Simulation summary

Task: estimate the HSE06 hybrid DFT result for an As vacancy near the interface of HfO2 on In-terminated InAs(001) (5.0 Å into the InAs from interface 1, the upper cation-terminated (001) face of InAs against HfO2, at a site bonded to 4 In) (remark: one site in one model; one charge is only metastable; this method missed its lab check).
Answer: Et − Ev (+1/-1), InAs 0.66 eV, (+1/-1) charge transition level below the CBM of InAs -0.42 eV, Fermi level above the amorphous HfO₂ VBM at which charge states +1 and -1 have equal formation energy 3.18 eV, E_CBM(a-HfO₂) − ε(+1/-1) 2.37 eV, Et − Ev (0/-1), InAs 0.52 eV and (0/-1) charge transition level below the CBM of InAs -0.27 eV